DFT results

With r2SCAN, we obtain for Y$_{3}$Ir$_{2}$ [No. 164] a CIE L* of 76, an a* of -2, a b* value of 2 and a C*$_{ab}$ of 3.

Calculations on CaMg$_{4}$Ge$_{3}$ [No. 123] with r2SCAN yield a germanium 4s occupation number per atom of 1.6, a mean energy of the filled germanium 4s states measured from the Fermi level of -8.95 eV, a germanium 4p occupation number per atom of 4.3 and a mean energy of the filled germanium 4p states measured from the Fermi level of -2.73 eV.

Calculations on Hf$_{2}$Nb$_{3}$Ru [No. 194] with r2SCAN yield a K$_{0}$ of 173 GPa.

Calculations on C$_{6}$HOF$_{5}$ [No. 14] with r²SCAN+rVV10 shifted to the HSE06 gap yield an index of refraction at 589 nm for light polarized 22° from the c-axis of 1.57, an index of refraction along b at a wavelength of 589 nm of 1.66 and a RI at 589 nm (vibration direction 36° from a) of 1.84.

Calculations on GeO$_{2}$ [No. 33] with r²SCAN shifted to the HSE06 gap yield a refractive index n$_{a}$ at 589 nm of 1.62, an index of refraction along b at a wavelength of 589 nm of 1.64 and a refractive index along the c axis at 589 nm of 1.62. When GeO2 (α-quartz type, P3121) is measured, the refractive index is 1.695 (in the basal plane) and the refractive index is 1.735 (along c).

Calculations on Rb$_{3}$ThPu$_{2}$S$_{6}$ [No. 12] with r²SCAN+rVV10 yield an average Bader charge of Rb of 0.79 e, an average Bader charge of Th of 2.32 e, an average Bader charge of Pu of 1.69 e and an average Bader charge of S of -1.35 e.

Calculations on Ce$_{8}$TiS$_{17}$ [No. 12] with r2SCAN yield an electric field gradient V$_{zz}$ at Ti of -1.79 ×10²¹ V/m², a η of the EFG at Ti of 0.58, a Ti NQCC (absolute value) of 10.7 MHz and a highest Ti NQR frequency of 2.21 MHz.

With r²SCAN+U, we obtain for Na$_{3}$FeSiO$_{4}$(BO$_{3}$) [No. 11] an electron effective mass along a of 10 m_e.

With r2SCAN, we obtain for Fr$_{2}$KGdF$_{6}$ [No. 2] an absolute local spin moment on Gd including SOC of 6.80 μ_B and a total spin magnetic moment with spin-orbit coupling of 6.97 μB per formula unit.

Calculations on Sb$_{8}$S$_{3}$ [No. 166] with r²SCAN+rVV10 yield an interband ε$_{2}$ at 0.5 eV of 36, an interband ε$_{2}$ at 0.75 eV of 23, an interband ε$_{2}$ at 1 eV of 18, an interband ε$_{2}$ at 1.25 eV of 16, an interband ε$_{2}$ at 1.5 eV of 19 and an interband ε$_{2}$ at 2 eV of 32.

With r2SCAN, we obtain for Ba3SrSi2O8 [P-3m1] a hole eff. mass (ab plane) of 7.2 m_e and a hole mass parallel to the c-axis of 2.5 m_e.

With r2SCAN, we obtain for Sr2BiMnS5 [Cmc21] a rate of change of the band gap with pressure of -19.4 meV/GPa, a calculated band gap volume deformation potential of 0.90 eV, a calculated slope of the minimum direct gap vs. ln(V/V$_{0}$) of 0.88 eV, a volume dependence of the magnetic moment, ∂ln m/∂ln V of 0.13 and a B of 46.2 GPa.

With r²SCAN+rVV10 shifted to the HSE06 gap, we obtain for C$_{28}$H$_{14}$Cl$_{2}$N$_{4}$ [No. 2] a RI at 589 nm (vibration direction 16° from a) of 1.29, an index of refraction at 40° to the b-axis for a wavelength of 589 nm of 2.52 and an index of refraction at 589 nm for light polarized 16° from the c-axis of 5.97.

With r2SCAN, we obtain for PdPt$_{6}$Ag [No. 38] a volume-normalized absorption cross section of a small nanosphere in water (400–700 nm) of 15 μm²/μm³ and a volume-normalized absorption cross section of a small nanosphere in water (700–1350 nm) of 2.4 μm²/μm³.

With r²SCAN + SOC, we obtain for Ca$_{2}$MgWN$_{4}$ [No. 31] a SOC-induced valence-band spin splitting of 0.00 meV and a SOC-induced conduction-band spin splitting of 23 meV.

With r²SCAN+U, we obtain for RbCeMgCl$_{6}$ [No. 163] a first-neighbor distance r(Mg–Cl) of 2.52 Å, a first-neighbor distance r(Ce–Cl) of 2.77 Å and a first-neighbor distance r(Rb–Cl) of 3.30 Å.

With r²SCAN+rVV10, we obtain for Ag4MnTe4 [I-42m] an E$_{form}$ of -0.08 eV atom⁻¹.

With r²SCAN+rVV10, we obtain for PbIn$_{2}$NpCl$_{8}$ [No. 10] an electron effective mass of 11.00 m_e.

With r2SCAN, we obtain for AgTe2O6 [P-31m] a modulus of rigidity (G) of 20.2 GPa, a Young's modulus of 55.8 GPa, a Poisson coefficient of 0.38, a ρ$_{calc}$ of 5.94 g/cm³, a B of 56.7 GPa and an A^U of 5.1.

With r2SCAN, we obtain for Y$_{2}$MgPt$_{3}$Si$_{4}$ [No. 115] a stiffness matrix element C$_{11}$ of 208 GPa, a stiffness matrix element C$_{12}$ of 79.0 GPa, a stiffness matrix element C$_{13}$ of 122 GPa, a stiffness matrix element C$_{33}$ of 207 GPa, a stiffness matrix element C$_{44}$ of 67.7 GPa and a stiffness matrix element C$_{66}$ of 54.5 GPa.

Calculations on AuSe$_{3}$ [No. 62] with r²SCAN+rVV10 yield a plasma frequency of 2.17 eV, an rms Fermi velocity ⟨v_F²⟩^(1/2) of 3.34 ×10⁵ m/s, a ρ·λ of 41.3 ×10⁻¹⁶ Ω m², a minimum plasma frequency of 1.11 eV, a largest principal plasma frequency of 3.03 eV and a best-axis ρλ of 26.2 ×10⁻¹⁶ Ω m².

Calculations on KHg2Cl5 [Cmcm] with r²SCAN+rVV10 yield an electric field gradient V$_{zz}$ at K of 1.48 ×10²¹ V/m², a η of the EFG at K of 0.82, a K NQCC (absolute value) of 2.16 MHz and a highest K NQR frequency of 1.20 MHz.

With HSE06, we obtain for K$_{2}$SrCd$_{2}$Se$_{4}$ [No. 12] a calculated direct band gap of 2.13 eV and a calculated SOC-corrected band gap of 2.08 eV.

Calculations on Ti$_{3}$Co$_{2}$Ir [No. 123] with r2SCAN yield a first-neighbor distance r(Ti–Co) of 2.57 Å and a first-neighbor distance r(Ti–Ir) of 2.68 Å.

With r2SCAN, we obtain for YPd$_{7}$Cu$_{5}$ [No. 44] a free-carrier plasma energy without interband screening of 3.93 eV, a minimum principal-axis bare plasma energy ħω_p,min of 3.67 eV, a lowest plasmon frequency of 7.88 eV, a plasmonic FOM (−Re ε/Im ε) at 633 nm of 0.19, an α$_{s}$ (opaque sample) of 38 % and a luminous transmittance T$_{lum}$ for a 10 nm thin film of 24 %.

Calculations on BaPd2Al3 [Cmcm] with r2SCAN yield a real part ε$_{1}$ of the complex permittivity for 633 nm light of -4.5 and an imaginary relative permittivity (2nk) at 633 nm of 16.

With r2SCAN, we obtain for Ru$_{2}$AlSi [No. 123] a ruthenium 4d occupation number per atom of 7.6, a mean energy of the filled ruthenium 4d states measured from the Fermi level of -2.58 eV, an aluminum 3p occupation number per atom of 2.0, a mean energy of the filled aluminum 3p states measured from the Fermi level of -4.10 eV, a silicon 3p occupation number per atom of 2.5 and a mean energy of the filled silicon 3p states measured from the Fermi level of -4.76 eV.

With r²SCAN shifted to the HSE06 gap, we obtain for LiYHf$_{2}$N$_{4}$ [No. 63] a refractive index n$_{a}$ at 589 nm of 3.42, an index of refraction along b at a wavelength of 589 nm of 3.17 and a refractive index along the c axis at 589 nm of 2.86.

Calculations on SrAgSb [No. 194] with r²SCAN+rVV10 yield an electric field gradient V$_{zz}$ at Sr of 0.20 ×10²¹ V/m², a η of the EFG at Sr of 0.00, a Sr NQCC (absolute value) of 1.48 MHz, a highest Sr NQR frequency of 0.246 MHz, an electric field gradient V$_{zz}$ at Ag of 16.1 ×10²¹ V/m² and a η of the EFG at Ag of 0.00.

With r2SCAN, we obtain for Zr$_{2}$Rh$_{3}$Zn$_{2}$ [No. 12] a plasma frequency of 3.83 eV, an rms Fermi velocity ⟨v_F²⟩^(1/2) of 4.82 ×10⁵ m/s, a ρ·λ of 17.4 ×10⁻¹⁶ Ω m², a minimum plasma frequency of 3.71 eV, a largest principal plasma frequency of 3.95 eV and a best-axis ρλ of 16.3 ×10⁻¹⁶ Ω m².

Calculations on NaEuPd2Sn4 [Amm2] with r2SCAN yield a mean Na Bader volume of 9.6 Å3, a mean Eu Bader volume of 20.7 Å3, a mean Pd Bader volume of 23.3 Å3 and a mean Sn Bader volume of 27.5 Å3.

Calculations on Y2Hf2N3 [C2/m] with r2SCAN yield a stiffness matrix element C$_{46}$ of 1.9 GPa.